Q: What does r2SCAN+rVV10 give for a surface Si atom (bonded to O and 2 C, and to C of the adsorbate; 1.4 Å below the adsorbate-free surface's top heavy atom) beside reacted hexafluorobutadiene (turned into C5H3F6 (with CH3 from the slab, on Si)) on α-cristobalite SiO2(101) with 2.4 OSiMe3 and 2.4 OH per nm² (coverage 0.61 per nm²) (remark: one of several forms of this termination; other products may be lower)?
A: The interatomic distance between bonded Si and O atoms is 1.66 Å, the interatomic distance between bonded Si and C atoms is 1.85 Å and the Si–C bond length to the adsorbate is 1.97 Å.

Task: estimate the r2SCAN+rVV10 result for a surface Si atom (bonded to O and 3 Si; 1.7 Å below the surface's top heavy atom; one of 9 alike) of Si(111) with a full monolayer of OH in on-top sites (remark: an idealized termination).
Answer: interatomic distance between bonded Si and O atoms 1.67 Å and bond distance R(Si–Si) 2.35 Å

Task: estimate the r2SCAN+rVV10 result for a Si atom (bonded to O and 3 C) of intact adsorbed SiMe3(OMe) on bare CoSi2(111), ending in a Si-Co-Si trilayer (coverage 0.91 per nm²).
Answer: interatomic distance between bonded Si and O atoms 1.76 Å, min. Si-C bond distance 1.85 Å, maximum Si–C bond length 1.87 Å and height relative to the topmost heavy atom of the surface before adsorption 3.3 Å

Q: What does r2SCAN+rVV10 give for a Si atom (bonded to O and 3 C) of intact adsorbed SiMe3(OMe) on amorphous HfO2 with 6.7 OH per nm² (coverage 0.84 per nm²) (remark: one small patch, and a learned potential made the glass)?
A: The interatomic distance between bonded Si and O atoms is 1.70 Å, the min. Si-C bond distance is 1.85 Å, the maximum Si–C bond length is 1.87 Å and the height relative to the topmost heavy atom of the surface before adsorption is 0.0 Å.